Simulation summary

* amorphous InGaZnO4 (a-InGaZnO4), Zn atom (bonded to 5 O; to 6 O without the defect; 3.25 Å from the defect) at interstitial H (charge +1; as a hydroxyl; nearest metals Ga at 2.4 Å, In at 2.6 Å, Ga at 2.8 Å, Ga at 2.9 Å and Zn at 3.0 Å): HSE06 on r²SCAN geometries (remark: such values missed their lab check; a learned potential made the glass; includes a lasting rearrangement of the glass) ⁶⁷Zn NQCC (C_Q) 19.9 MHz